Calculated properties

Crystal; Space group; Case; Method; Remark; Result; observed
CsNbO3; R3m; -; r2SCAN meta-GGA; doubtful: the cell is unstable against strain in DFT; "single-crystal elastic constant C11 144.0 GPa; single-crystal elastic constant C12 41.41 GPa; single-crystal elastic constant C13 9.99 GPa; single-crystal elastic constant C33 152.0 GPa; single-crystal elastic constant C44 6.66 GPa"; -
S4Se2Sn2Zr; #12; -; HSE06+D3; -; "shortest S–X distance (X in the first shell) 2.561 Å; longest S–neighbour distance in the first coordination sphere 2.595 Å"; -
In2Mg2O5; #164; -; rev-vdW-DF2; -; volume 12.0 Å^3/atom; -
WZ AsGa; -; +3.6% shear strain between [0001] and [1-100]; TPSSh; -; "calculated E_g (direct) 1.113 eV; median energy of optical transitions 4.398 eV"; unstrained AsGa (zincblende, F-43m): band gap 1.4 eV
NbO6TaV; #102; -; SevenNet-l3i5 (machine-learned potential); not the ground state; softest optical mode frequency at q = 0 (negative if unstable) 38.02 cm⁻¹; -
BiCl6Cu2Tl; #148; -; HSE06 hybrid DFT; -; formation energy from the elements -0.89 eV/atom; -
CrMo2N4Ti; #156; -; MACE-MPA-0 (machine-learned potential); -; volume 9.6 Å^3/atom; -
ZnY2SnN4; I-42m; -; GGA-PBEsol; -; calculated E_g (direct) 1.472 eV; -
rhombohedral AlBiO3; -; -; GGA-PBEsol; -; m_e* 0.40 m₀; -
BaMnO6W; #149; -; GGA-PBEsol; -; softest optical mode frequency at q = 0 (negative if unstable) 68.92 cm⁻¹; -
BaSrTe2; P4/mmm; -; TPSSh; -; calculated E_g (direct) 2.268 eV; -
ScPb2TaO6; P4/mmm; -; GGA-PBEsol; doubtful; directionally averaged hole effective mass (harmonic mean) 0.487 m₀; -